First-principles data

## cubic NaCl (110) on a perovskite LaRhO3 (001) substrate, lattice match 2
r2SCAN+rVV10 results
ideal work of separation (W_sep): 1.07 J m⁻²
shortest interatomic distance across the interface: 2.11 angstrom
interface dipole potential: -1.48 eV